{"formula": "Cs3IrF6", "sg": "C2/m", "case": "(010) surface, 12.8 Å film", "xc": "HSEsol+SOC", "calculated E_gap [eV]": 3.1}
{"formula": "Rb2NaZrOF5", "sg": "I4mm, No. 107", "xc": "GAM", "calculated E_gap [eV]": 5.1}
{"formula": "Ta6Ru5Rh", "case": "(100) film, about 12 Å thick ({110} on the underlying tetragonal axes)", "xc": "HSE", "calculated E_gap [eV]": 0.0}
{"formula": "Au5Cu", "sg": "Amm2", "xc": "HSE", "calculated E_gap [eV]": 0.0}
{"formula": "Sn4GeTe5", "sg": "R-3m", "xc": "r²SCAN", "calculated E_gap [eV]": 0.0}
{"formula": "La3Cu (100)", "sg": "Imm2, No. 44", "case": "7.2 Å slab", "xc": "HISS", "calculated E_gap [eV]": 0.0}
{"formula": "Bi3TeSe3", "sg": "P21/m, No. 11", "xc": "GGA-PBEsol", "calculated E_gap [eV]": 0.0}
{"formula": "Zn3Al2Te6", "sg": "R3, No. 146", "xc": "HSEsol", "calculated E_gap [eV]": 2.3}
{"formula": "Zr2AuAg", "sg": "P4/mmm", "case": "(110) surface, 8.6 Å film", "xc": "HSE", "calculated E_gap [eV]": 0.0}
{"formula": "BaMg2Au", "case": "(001) film, slab thickness of about 13 Å, indexed in the ordered cell, Mg atoms nearest the surface replaced with Li", "xc": "HSE", "calculated E_gap [eV]": 0.0}
{"formula": "RuRh8 (100)", "sg": "I4/mmm, No. 139", "case": "16.0 Å slab", "xc": "HSE", "calculated E_gap [eV]": 0.0}
{"formula": "Mg4YCu2 (10-11)", "sg": "R-3m, No. 166", "case": "12.2 Å slab", "xc": "r²SCAN+SOC", "calculated E_gap [eV]": 0.0}